Calculated properties

Compound	Symmetry	System	Method	Remark	Result
Pb7S6Se	R-3	neutral S antisite on the Pb site (next to 5 S and 1 Se), 28-atom cell, from the pure elements	r2SCAN	doubtful	E_f 2.54 eV
A15 Ti3Pt	-	Ni at the Pt position, 1 in 8	r2SCAN+rVV10	-	substitution energy E_sub 2.13 eV
Mg2NiGa8	P4/mmm	-	r2SCAN	-	length of lattice vector a 4.129 angstrom; c 10.83 angstrom
CaAl2Te4	-	(100)-cut slab, about 12 Å thick (on the ordered crystal's own axes), with S for the outermost Te	HSE06	-	calculated direct band gap 2.745 eV
Y2CuO4	Cmce	-	PBEsol+DMFT	-	largest long-lived d-shell local moment in the paramagnetic state 0.729 μB; highest instantaneous on-site magnetic moment of the d electrons 0.906 μB
FeAl6Si2	P-62m	-	r2SCAN	-	formation energy -0.01 eV/atom
HfH2S2	C2/m	-	PET-OMAD-S+D3(BJ) (machine-learned potential)	-	bulk modulus 23 GPa
ScNiC2	-	(100)-cut slab, about 8 Å thick, with Fe for the outermost Ni	r2SCAN	-	net magnetization 0.24 μB per atom
Ni6CuIn5	P-6m2	Zn at the In position (site 2 of 4), 1 in 15	HSE06	-	density of states N(E) averaged over approximately E_F ± 0.4 eV 0.315 states/eV per atom
CsCl-type YbIn	-	neutral He interstitial, 32-atom cell, from the pure elements	SG4	doubtful: it includes the strain energy of another functional's geometry	E_f 1.41 eV
FeNiTi2O6	R3	-	AM05+U	-	largest local spin magnetic moment μ_spin 3.730 μB
HfNb2P	Cmcm	Zr substituting for Hf, 1 in 6	r2SCAN+SOC	-	density of states N(E) averaged over approximately E_F ± 0.4 eV 0.460 states/eV per atom
W9Mo2Si16	P1	far pair	PBEsol	doubtful	pair association energy (negative favors association) -0.645 eV
Ta5Nb4Pt	-	(110)-cut slab, about 9 Å thick ({110} on the underlying cubic axes), with Hf for the outermost Nb	HSE06	-	density of states N(E) averaged over approximately E_F ± 0.2 eV 0.943 states/eV per atom
KNCO	R3m	(11-20) facet, 12.5 Å film	PBEsol	-	E_vac − E_CBM 1.35 eV
Ti8C3N4	C2/m	-	r2SCAN	-	density of states N(E) averaged over approximately E_F ± 0.4 eV 0.327 states/eV per atom